DFT results

When AlCaPtSr in R3m is calculated with PBEsol, the density of states within about 0.2 eV of the Fermi energy is 0.764 states/eV per atom, the ⟨v_F⟩ is 4.313 10⁵ m/s, the Voigt–Reuss–Hill shear modulus is 7.88 GPa, the Hill-averaged Young's modulus is 21.64 GPa, the elastic constant C11 is 59.23 GPa and the elastic constant C12 is 42.76 GPa.
We ran LDA on CaPt3Si in I4mm and found that its density of states within about 0.2 eV of the Fermi energy is 0.272 states/eV per atom.